DFT results

Calculations on n = 3 Ruddlesden–Popper Sr₄Ti₃O₁₀ with PBEsol yield a mean electron effective mass of 0.59 m_e. With HSE06, we obtain for tetragonal Ga₂S₂Te (space group I4₁md, #109) (+0.5% strain applied along the [100] axis) (remark: doubtful: the cell may not be fully relaxed) a mean electron effective mass of 0.42 m_e. Calculations on trigonal Cd₂ZnSe₂Te (space group P3m1, #156) with r²SCAN yield a mean electron effective mass of 0.10 m_e. With HSE06, we obtain for trigonal ordered Cd₀.₂₅Mg₀.₇₅S₀.₆₂₅Te₀.₃₇₅ (space group P3m1, #156) (under biaxial strain of -0.5% in the (0001) plane) a mean electron effective mass of 0.27 m_e. Calculations on monoclinic HfCl₄ (space group P2/c, #13) (under biaxial strain of -1% in the (001) plane) with SCAN yield a mean electron effective mass of 2.50 m_e. With rVV10, we obtain for monoclinic C₈H₁₀N₂ (space group P2₁/c, #14) (remark: doubtful: the result may have an error that comes from the set-up or the analysis) a mean electron effective mass of 1.67 m_e. With r²SCAN, we obtain for rhombohedral HgPb₃Se₂Te₂ (space group R3m, #160) a mean electron effective mass of 0.21 m_e. With r²SCAN+D3(BJ), we obtain for 3R-WS₂ a mean electron effective mass of 0.57 m_e. Calculations on trigonal CaAg₂S₂ (space group P3̄m1, #164) (pressurized to 20 GPa) with LDA yield a mean electron effective mass of 0.18 m_e. With r²SCAN, we obtain for tetragonal MgCu₂TiSe₄ (space group I4̄, #82) (remark: doubtful) a mean electron effective mass of 1.23 m_e. Calculations on orthorhombic RuF₂Cl₂ (space group Cmmm, #65) with rVV10 (remark: not the ground state) yield a mean electron effective mass of 2.26 m_e. With PBEsol, we obtain for rhombohedral KN₃ (space group R3̄m, #166) a mean electron effective mass of 1.09 m_e. With r²SCAN+SOC, we obtain for monoclinic C₆H₆Se₆ (space group P2₁/c, #14) (at the lattice parameters of C₆H₆S₆) (remark: doubtful) a mean electron effective mass of 1.24 m_e. Calculations on InAlS2 (space group Cm) with PBEsol yield a mean electron effective mass of 0.21 m_e. Calculations on In5AlP5As (space group P3m1) (on the lattice of Ga5AlP5As) with SCAN yield a mean electron effective mass of 0.37 m_e. With r²SCAN+D3(BJ), we obtain for AsCl5 (space group C2/m) (at 0.5 GPa) a mean electron effective mass of 0.50 m_e.